Simulation summary

perovskite GdInO₃ (001) surface, 8.3 Å thin film | r2SCAN | surface energy γ 1.4 J m⁻²
CaOSZn (112̄0) surface in P6₃mc, 9.3 Å thin film | HSE06 | surface energy γ 0.7 J m⁻²
LaSSeY (112̄0) surface in R3m, 12.1 Å thin film | HSE06 (remark: doubtful: it includes the strain energy of another functional's geometry) | surface energy γ 1.0 J m⁻²
MgBeSe2 in Cm, (010) surface, 3.8 Å film | r2SCAN+D3(BJ)-ATM | surface energy γ 0.5 J m⁻²
Br₅CsRb₄ (001) surface in I4/mmm, 17.3 Å thin film | PET-OMAD-S (machine-learned potential) | surface energy γ 0.1 J m⁻²
SrMgAu2Ge2 in P-3m1, (11-20) surface, 4.4 Å film | r2SCAN | surface energy γ 0.8 J m⁻²
Ca2PtAu in P21/m, (010) surface, 4.4 Å film | r2SCAN | surface energy γ 0.9 J m⁻²
Al₄As₃P (112̄0) surface in P3m1, 4.0 Å thin film | HSE06 | surface energy γ 0.7 J m⁻²
Co₆NbTa₆ (101̄1) surface in R3̄m, 4.2 Å thin film | PBEsol | surface energy γ 3.3 J m⁻²
CrMo₄W₄ (001) surface in Fmmm, 13.2 Å thin film | HSE12s (remark: doubtful: it includes the strain energy of another functional's geometry) | surface energy γ 3.5 J m⁻²
Pt5Zn in P4/mmm, (101) surface, 10.7 Å film | HSE06 (remark: doubtful: it includes the strain energy of another functional's geometry) | surface energy γ 1.7 J m⁻²
Au₃CaSn₃ (110) surface in P2₁/m, 8.0 Å thin film | PBEsol | surface energy γ 0.6 J m⁻²